Computed values

r2SCAN with semicore states run on amorphous InGaZnO4 (cooled at 270 K/ps), O atom (bonded to 3 In and 1 Zn at 2.06 to 2.30 Å) (the lower in coupling of 2 such), defect-free, quenched sample 4 (remark: such values missed their lab check; a learned potential made the glass; the sign means little, as η is near 1) finished: ¹⁷O quadrupolar coupling constant C_Q = 1.85 MHz